First-principles data

the LaSi–diamond (110) interface was studied in r²SCAN with HSE06 band edges (remark: this method failed its lab check), where its E$_c$ − E$_F$ at the interface equals 4.29 eV and its E$_F$ − E$_v$ at the interface equals 1.01 eV.

When Cu on Ga2O3 (β) is measured, the Schottky barrier for electrons is 1.32 eV (film, 1.6e+18 carriers per cm³, n-type, sputtered contact on PLD epilayer, ideality factor 1.03, I-V). Fm-3m Cu(111) on R-3c Ga2O3(0001) was studied in r²SCAN+rVV10 with HSE06 band edges (remark: this method failed a lab check: a barrier's change between two metals on one substrate), where its E$_c$ − E$_F$ at the interface equals 1.57 eV and its E$_F$ − E$_v$ at the interface equals 3.06 eV.

Within r²SCAN+rVV10 with HSE06 band edges, Pm-3m RuAl(110) on P21/c Ba2TiO4(10-1) (remark: this method failed a lab check: a barrier's change between two metals on one substrate) is found to have an E$_c$ − E$_F$ at the interface of 2.31 eV and an E$_F$ − E$_v$ at the interface of 3.45 eV.

Within r²SCAN+rVV10 with HSE06 band edges, the TaSb$_2$ (001)/cubic CdS (110) contact (remark: this method failed a lab check: a barrier's change between two metals on one substrate) is found to have an E$_c$ − E$_F$ at the interface of -0.05 eV and an E$_F$ − E$_v$ at the interface of 2.16 eV.